DFT results

compound & space group & system & method & remark & formation energy [eV] \\
\hline
barium yttrium zinc germanide BaYZn₂Ge₂ & P6₃/mmc, no. 194 & neutral V_Y defect, 36-atom simulation cell, with respect to the elemental phases & DFT-r2SCAN & - & 3.23 \\
tungsten molybdenum carbide W₃MoC₂ & P2/m, no. 10 & neutral V_W defect (site 1 of 3), 36-atom simulation cell, with respect to the elemental phases & DFT-HSE06 & doubtful: it includes the strain energy of another functional's geometry & 2.39 \\